GeSc2Se2Te2 in Imm2, (100) surface, 8.5 Å film by PBE → mean distance to the nearest neighbour 2.681 Å, distance between the film's outermost nuclei 6.991 Å, shortest distance between two atoms 2.539 Å
hcp nickel in P63/mmc, hexagonal, (11-20) surface plane, 7.5 Å film by EAM (force field) → surface energy 2.03 J/m2 [measured: Ni (Fm-3m): mean surface energy = 2.28 J/m²]
Al3As2Sb in I-4m2 by r2SCAN → theoretical widest gap near the Fermi level 1.541 eV, theoretical gap between filled and empty levels 1.541 eV
Co2NiSi6 in P-3m1, trigonal, (10-10) surface plane, 13.1 Å film by PBE → surface energy 1.83 J/m2
Hf2ZrSeS5, isolated sheet by r2SCAN (remark: doubtful: it includes the strain energy of another functional's geometry) → formation energy -1.76 eV/atom
Mg2Sn2As3 in R3m, rhombohedral by PET-OMAD-S (machine-learned potential) → elastic constant C44 15.42 GPa
NiO (nickel(II) oxide) in Fm-3m, cubic, (110) surface plane, 8.6 Å film by LDA (remark: doubtful) → density of states within about 0.2 eV of the Fermi level 0.775 states/eV per atom
BSb (boron antimonide), (110)-oriented film, about 8 Å thick, with P for the outermost Sb by PBE → ionization potential 4.90 eV
ordered Cd0.5Zn0.5Se in R3m, rhombohedral, (11-20) surface plane, 8.3 Å film by HSE06@PBE → electron affinity 3.84 eV
MgZnNF in P-6m2, hexagonal, (11-20) surface plane, 3.5 Å film by SevenNet-0 (machine-learned potential) → surface energy 0.49 J/m2
2H-cadmium iodide, isolated sheet, 2 layers by HSE06@PBE → electron affinity 3.62 eV
hcp cobalt, (0001) surface plane, 18.1 Å film by PBE → density of states within about 0.2 eV of the Fermi level 0.885 states/eV per atom, spin polarisation near the Fermi level -65.09 %, largest spin moment on one atom 1.757 μB
ordered Al0.25In0.5Ga0.25N in Pm, monoclinic by PET-MAD-S 1.6 (machine-learned potential) → bulk modulus 163 GPa
CoPtSi2 in Pmc21, orthorhombic, (010) surface plane, 5.9 Å film by PBEsol → mean distance to the nearest neighbour 2.274 Å, distance between the film's outermost nuclei 4.644 Å, shortest distance between two atoms 2.243 Å
ZnSnN2 in R3m, Sb substituting for Sn, 1 in 7 by PBE → lattice constant a 3.442 Å, lattice constant c 16.59 Å, mean distance from the doped site to its 4 nearest neighbours 2.075 Å, change in volume per atom 0.763 %
Janus SnSSe, isolated sheet, 4 layers by PBE+D3(BJ) → mean distance to the nearest neighbour 2.642 Å, height between the outermost atoms 20.91 Å, mean spacing of the layers 5.944 Å